Simulation summary

crystal & space group & case & functional & result \\
\hline
RuVCoGa & No. 216 & - & MACE-MPA-0 (machine-learned potential) & formation enthalpy -0.37 eV atom⁻¹ \\
ditungsten boride (W₂B) & No. 140 & strained +5.4% in shear between [001] and [100] & r2SCAN & average nearest-neighbor distance ⟨dNN⟩ 2.337 Å; smallest first-neighbour distance of boron 2.337 Å; distance from B to its farthest first-shell neighbor 2.432 Å \\